Calculated properties

OH-terminated amorphous TiO<sub>2</sub> (4.1 OH nm⁻²), reaction C2H3O2* + H2O → AcOH + OH* at a full inhibitor layer of acetic acid (bound by AcOH + OH* → C2H3O2* + H2O; 4.1 per nm²), lateral cell area: 1.46 nm² by optB88-vdW//r²SCAN+rVV10 (remark: r2SCAN+rVV10 missed its lab check on layers' densities and losses; one patch of a glass that a learned potential made) → E<sub>TS</sub> relative to the separated reactants -0.68 eV, energy of the adsorbed products relative to the separated reactants -0.74 eV, ΔE<sub>rxn</sub> (separated reactants → separated products) 0.56 eV, desorption energy of the gaseous by-product 1.30 eV
OH-terminated amorphous SiO<sub>2</sub> (4.1 OH nm⁻²), reaction O-[C4H12NSi]* + MoCp2H2 → O-MoH(C5H5)2* + [C4H12NSi]H (MoCp2H2 = bis(cyclopentadienyl)dihydridomolybdenum) at a full inhibitor layer of bis(dimethylamino)dimethylsilane (bound by SiMe2(NMe2)2 + H* → SiC4H12N* + C2H7N; 2.1 per nm²), lateral cell area: 1.45 nm² by optB88-vdW//r²SCAN+rVV10 (remark: not checked against measurements; from a constrained structure, not a true saddle; one patch of a glass that a learned potential made; the slab has a lower form) → E<sub>TS</sub> relative to the separated reactants 2.82 eV, reaction barrier from the adsorbed state 3.91 eV
W (110), bare, reaction Hf(NEtMe)4 → C12H31HfN4* + H* (by C-H scission; Hf(NEtMe)4 = tetrakis(ethylmethylamido)hafnium) at a full inhibitor layer of acetylacetone (enol) (bound by Hacac → C5H7O2* + ½ H2; 2.7 per nm²), less one molecule per cell,, lateral cell area: 1.48 nm² by rev-vdW-DF2//r²SCAN+rVV10 (remark: not checked against measurements; an unconfirmed saddle) → E<sub>TS</sub> relative to the separated reactants -0.23 eV, reaction barrier from the adsorbed state 0.68 eV, shift of the transition-state energy by the inhibitor, inhibited less uninhibited surface, each at its best site 2.60 eV
bare Cu(111), reaction Hf(NMe2)4 → Hf(NMe2)3* + NMe2* (Hf(NMe2)4 = tetrakis(dimethylamido)hafnium) at a full inhibitor layer of 1,3-dimethylimidazol-2-ylidene (bound by IMe → C5H7N2* + ½ H2; 3.4 per nm²), 1.48 nm² cell by r²SCAN+rVV10 (remark: not checked against measurements; from a constrained structure, not a true saddle; the inhibitors move aside, over an unknown barrier) → E<sub>TS</sub> relative to the separated reactants 2.92 eV, reaction barrier from the adsorbed state 3.68 eV
Mo (110), bare, reaction Mo(NMe2)4 → C8H23MoN4* + H* (by C-H scission; Mo(NMe2)4 = tetrakis(dimethylamido)molybdenum) at a full inhibitor layer of acetylacetone (enol) (bound by Hacac → C5H7O2* + ½ H2; 3.3 per nm²), less one molecule per cell,, lateral cell area: 1.54 nm² by optB88-vdW//r²SCAN+rVV10 (remark: not checked against measurements; an unconfirmed saddle) → E<sub>TS</sub> relative to the separated reactants -0.09 eV, reaction barrier from the adsorbed state 1.04 eV, shift of the transition-state energy by the inhibitor, inhibited less uninhibited surface, each at its best site 3.33 eV
bare Ru(0001), reaction Ru(EtCp)(NC4H4) → Ru(EtCp)* + NC4H4* (Ru(EtCp)(NC4H4) = (ethylcyclopentadienyl)(pyrrolyl)ruthenium) at a full inhibitor layer of butanethiol (bound by BuSH → C4H9S* + ½ H2; 5.7 per nm²), 1.57 nm² cell by rev-vdW-DF2//r²SCAN+rVV10 (remark: not checked against measurements; from a constrained structure, not a true saddle; the inhibitors move aside, over an unknown barrier) → E<sub>TS</sub> relative to the separated reactants 5.58 eV, reaction barrier from the adsorbed state 6.03 eV, shift of the transition-state energy by the inhibitor, inhibited less uninhibited surface, each at its best site 8.75 eV
amorphous HfO2 with 6.7 OH per nm², reaction O-H* + HfCp(NMe2)3 → O-Hf(C5H5)(NMe2)2* + HNMe2 (HfCp(NMe2)3 = (cyclopentadienyl)tris(dimethylamido)hafnium) at a full inhibitor layer of ethanethiol (bound by EtSH + OH* → C2H5S* + H2O; 3.3 per nm²), less one molecule per cell,, 1.19 nm² cell by rev-vdW-DF2//r²SCAN+rVV10 (remark: not checked against measurements; a lower path may exist; one patch of a glass that a learned potential made) → E<sub>TS</sub> relative to the separated reactants 0.42 eV, reaction barrier from the adsorbed state 1.49 eV, shift of the transition-state energy by the inhibitor, inhibited less uninhibited surface, each at its best site 1.82 eV
amorphous Si<sub>3</sub>N<sub>4</sub> surface with 4.3 NH<sub>2</sub> nm⁻² and 4.3 NH nm⁻², reaction N-H* + Hf(NMe2)4 → N-Hf(NMe2)3* + HNMe2 (Hf(NMe2)4 = tetrakis(dimethylamido)hafnium) at a full inhibitor layer of trichloro(propyl)silane (bound by Si(nPr)Cl3 + H* → SiC3H7Cl2* + HCl; 2.6 per nm²), less one molecule per cell,, lateral cell area: 1.16 nm² by rev-vdW-DF2//r²SCAN+rVV10 (remark: not checked against measurements; its edge-sharing tetrahedra may be unusually reactive; one patch of a glass that a learned potential made; the slab has a lower form) → E<sub>TS</sub> relative to the separated reactants 0.75 eV, reaction barrier from the adsorbed state 1.31 eV, shift of the transition-state energy by the inhibitor, inhibited less uninhibited surface, each at its best site 1.38 eV, energy of the adsorbed products relative to the separated reactants 0.50 eV, ΔE<sub>rxn</sub> (separated reactants → separated products) 0.34 eV
OH-terminated amorphous Al<sub>2</sub>O<sub>3</sub> (7.2 OH nm⁻²), reaction O-H* + Ru(EtCp)2 → O-Ru(EtCp)* + EtCpH (Ru(EtCp)2 = bis(ethylcyclopentadienyl)ruthenium) at a full inhibitor layer of (dimethylamino)trimethylsilane (bound by SiMe3(NMe2) + H* → SiC3H9* + C2H7N; 2.7 per nm²), lateral cell area: 1.11 nm² by optB88-vdW//r²SCAN+rVV10 (remark: not checked against measurements; a higher saddle may lie on the way; from a constrained structure, not a true saddle; one patch of a glass that a learned potential made; the slab has a lower form) → E<sub>TS</sub> relative to the separated reactants 2.43 eV, reaction barrier from the adsorbed state 3.49 eV, shift of the transition-state energy by the inhibitor, inhibited less uninhibited surface, each at its best site 1.90 eV
monoclinic ZrO<sub>2</sub>(-111), hydroxylated (4.5 bridging OH per nm²), reaction MoO2Cl2 → MoO2Cl* + Cl*, lateral cell area: 1.33 nm² by ωB97M-V//r²SCAN+rVV10 (remark: r2SCAN+rVV10 missed its lab check on barriers; other bonds change too) → E<sub>TS</sub> relative to the separated reactants -2.10 eV
clean C54-TiSi<sub>2</sub>(001) surface, reaction Si-[C3H9Si]* + Hf(NMe2)4 → Si-Hf(NMe2)3* + [C3H9Si]NMe2* (Hf(NMe2)4 = tetrakis(dimethylamido)hafnium) at a full inhibitor layer of (dimethylamino)trimethylsilane (bound by SiMe3(NMe2) → SiC3H9* + C2H6N*; 1.3 per nm²), lateral cell area: 1.57 nm² by r²SCAN+rVV10 (remark: not checked against measurements; other bonds change too; the slab has a lower form) → E<sub>TS</sub> relative to the separated reactants 1.18 eV, reaction barrier from the adsorbed state 1.90 eV, energy of the adsorbed products relative to the separated reactants -0.63 eV
bare TiN(100) slab, reaction [C2H3O2]* + MoO2Cl2 → Cl* + [C2H3O2]MoO2Cl* at a full inhibitor layer of acetic acid (bound by AcOH → C2H3O2* + ½ H2; 5.6 per nm²), lateral cell area: 1.78 nm² by rev-vdW-DF2//r²SCAN+rVV10 (remark: not checked against measurements; from a constrained structure, not a true saddle) → E<sub>TS</sub> relative to the separated reactants 0.56 eV
amorphous Hf2Si2O5N2, reaction Si-N + H2O → Si-OH + H-N of one molecule with one Si-N bond, at one 1.7 Å bond picked as typical, with the attacked Si bonded to 2 O and 2 N, and the leaving N to 3 Si at angles of 122° and 123° to the bond by r²SCAN+rVV10 (remark: barely checked against measurements; a learned potential made the glass; other bonds change too; probably about 0.2 eV too low, to judge by coupled cluster on molecules; the search is unsure in glasses with a metal; the highest of 2 saddles; the attacked bond doesn't fully break; a higher saddle may lie on the way) → transition state energy E<sub>TS</sub> (referenced to the free gas and pristine glass) 1.22 eV
Co native oxide surface model: wurtzite CoO(0001), 5.7 OH/nm², all bridging, reaction [C2H3O2]* + Ru(tmm)(CO)3 → [C2H3O2]Ru(tmm)(CO)2* + CO (Ru(tmm)(CO)3 = tricarbonyl(trimethylenemethane)ruthenium) at a full inhibitor layer of acetic acid (bound by AcOH + OH* → C2H3O2* + H2O; 5.7 per nm²), less one molecule per cell,, lateral cell area: 1.40 nm² by optB88-vdW//r²SCAN+rVV10 (remark: not checked against measurements; an unconfirmed saddle; this method nearly closes the oxide's gap) → E<sub>TS</sub> relative to the separated reactants 1.96 eV, reaction barrier from the adsorbed state 2.83 eV
Si<sub>2</sub>N<sub>2</sub>O in non-crystalline form, reaction Si-N + HBr → Si-Br + H-N of one molecule with one Si-N bond, one site picked for a low product, d(Si–N) = 1.87 Å, CN(attacked Si) = 1 O + 3 N, CN(leaving N) = 3 Si, ∠Si–N–Si = 89° and 153° to this bond by PBE0-D3(BJ) on r²SCAN+rVV10 geometries (remark: barely checked against measurements; a learned potential made the glass; probably about 0.2 eV too low, to judge by coupled cluster on molecules) → transition state energy E<sub>TS</sub> (referenced to the free gas and pristine glass) 1.57 eV, activation energy relative to the molecule's lowest-energy state next to the bond 1.33 eV